First-principles data

According to vdW-DF-C09, cubic PbCaZrSnO6 in F-43m has a volume per atom of 13.8 A^3/atom.